{"formula": "Zr3Se4Te2", "case": "neutral selenium vacancy defect (site 1 of 2) in a sheet, supercell of 27 atoms", "xc": "DFT (LDA)", "work function [eV]": 5.0}
{"formula": "Pt2ZnGe2 (0001)", "sg": "P-3m1", "case": "thickness t = 10.3 Å", "xc": "HISS", "remark": "doubtful", "work function [eV]": 4.8}
{"formula": "Pt4In (100)", "sg": "I4/m", "case": "thickness t = 9.4 Å", "xc": "DFT-r2SCAN", "work function [eV]": 5.0}
{"formula": "LaCuGe2 (001)", "sg": "Cmcm", "case": "thickness t = 8.4 Å", "xc": "DFT-r2SCAN", "work function [eV]": 3.7}
{"formula": "CaAuIn2 (110)", "sg": "Cmcm", "case": "thickness t = 8.4 Å", "xc": "v2-sregTM", "work function [eV]": 3.1}
{"formula": "HfTa4C5 (001)", "sg": "I4/mmm", "case": "thickness t = 11.2 Å", "xc": "DFT-r2SCAN", "work function [eV]": 3.5}
{"formula": "SrNi2Si2N (100)", "sg": "I4/mmm", "case": "thickness t = 7.6 Å", "xc": "vdW-DF2", "work function [eV]": 3.8}
{"formula": "TiNb2Mo3 (010)", "sg": "Amm2", "case": "thickness t = 11.4 Å", "xc": "DFT-PBEsol", "work function [eV]": 4.6}
{"formula": "Mg4LaIr2 (100)", "sg": "P42/mnm", "case": "thickness t = 8.4 Å", "xc": "r²SCAN+rVV10", "work function [eV]": 3.7}
{"formula": "YPd2Zn4 (100)", "sg": "P42/mnm", "case": "thickness t = 11.0 Å", "xc": "optB88-vdW", "work function [eV]": 4.4}
{"formula": "Pt3AuSb8 (0001)", "sg": "R-3", "case": "thickness t = 11.3 Å", "xc": "r²SCAN+SOC", "work function [eV]": 4.4}
{"formula": "Rh2InSn", "case": "(100) thin film, approximately 9 Å thick, {110} in cubic notation", "xc": "DFT-r2SCAN", "work function [eV]": 4.6}
{"formula": "Y3Si", "sg": "Pnma", "case": "(010) surface, 4.5 Å film", "xc": "HSE12s", "work function [eV]": 3.0}
{"formula": "Ga5Ge", "sg": "Cmmm", "case": "(010) surface, 6.0 Å film", "xc": "DFT-r2SCAN", "work function [eV]": 4.6}
{"formula": "CoCuInBi (010)", "sg": "Pmc21", "case": "thickness t = 11.0 Å", "xc": "BEEF-vdW", "work function [eV]": 4.4}
{"formula": "Ti6In2N (111)", "sg": "Fm-3m", "case": "thickness t = 19.1 Å", "xc": "vdW-DF-cx", "work function [eV]": 4.2}
{"formula": "PtNiZn3 (001)", "sg": "C2/c", "case": "thickness t = 8.6 Å", "xc": "DFT (LDA)", "work function [eV]": 4.9}
{"formula": "LaPdCuGa (11-20)", "sg": "R3m", "case": "thickness t = 4.3 Å", "xc": "DFT-PBEsol", "work function [eV]": 3.9}
{"formula": "AgAuS2", "sg": "C2/m", "case": "(010) surface, 7.2 Å film", "xc": "HISS", "work function [eV]": 4.8}
{"formula": "Fe3Pd5 (110)", "sg": "P4/mmm", "case": "thickness t = 5.7 Å", "xc": "HSEsol", "remark": "doubtful", "work function [eV]": 4.5}
{"formula": "Mo4Cr3 (100)", "sg": "I4/mmm", "case": "thickness t = 4.5 Å", "xc": "HISS", "work function [eV]": 3.8}
{"formula": "NbRh5", "case": "(100) thin film, approx. thickness 8 Å, Ta instead of the outermost Nb", "xc": "DFT-PBEsol", "work function [eV]": 4.9}
{"formula": "Hf2VS6", "sg": "R-3", "case": "two-dimensional (2D) nanosheet, 1-layer slab", "xc": "r²SCAN+D3(BJ)", "work function [eV]": 6.3}
{"formula": "SrPtIn (001)", "sg": "P213", "case": "thickness t = 7.0 Å", "xc": "r²SCAN+SOC", "work function [eV]": 3.7}
{"formula": "Fe2Ir", "sg": "C2/m", "case": "(100) surface, 12.5 Å film", "xc": "DFT-r2SCAN", "work function [eV]": 4.4}
{"formula": "YbRu2Ge2", "sg": "I4/mmm", "case": "(100) surface, 4.2 Å film", "xc": "DFT-PBEsol", "work function [eV]": 4.4}
{"formula": "Fe2NiTe2", "case": "V substituting for Fe in a sheet, 1 in 8", "xc": "DFT-PBEsol", "work function [eV]": 4.2}
{"formula": "ZrTi6Ge4", "sg": "R-3m", "case": "(0001) surface, 14.0 Å film", "xc": "DFT-r2SCAN", "work function [eV]": 4.7}
{"formula": "Rh2O3(II)", "case": "(010) face, thickness t = 5.2 Å", "xc": "r²SCAN+SOC", "work function [eV]": 5.5}
{"formula": "α-WB (100)", "case": "thickness t = 4.7 Å", "xc": "DFT-r2SCAN", "work function [eV]": 4.5}
{"formula": "Y3N2 (11-20)", "sg": "R-3m", "case": "thickness t = 5.2 Å", "xc": "DFT-r2SCAN", "work function [eV]": 2.8}
{"formula": "Bi3Te4", "sg": "R-3m", "case": "two-dimensional (2D) nanosheet, N = 2 layers", "xc": "r²SCAN+D4+SOC", "work function [eV]": 4.6}